Computed values

Al₂BeO₆Ti (Pnma) by r2SCAN+U → volume 8.8 Å³/atom
BaOTi (P2) by r²SCAN → volume 30.2 Å³/atom
Co₃MnSe₄ (P2/m) by r2SCAN+rVV10 → volume 16.4 Å³/atom
AsCuIn₂Se₂ (I-4m2) by r²SCAN → volume 25.9 Å³/atom
Ga₂TiV₅ (R3m) by r²SCAN → volume 14.4 Å³/atom
BMn₃Rh (Pm-3m) by r²SCAN → volume 12.7 Å³/atom
MgMn₃O₄ (P-43m) by HSE06 → volume 12.8 Å³/atom
CrGaGeS₅ (P-1) by r2SCAN+rVV10 → volume 22.1 Å³/atom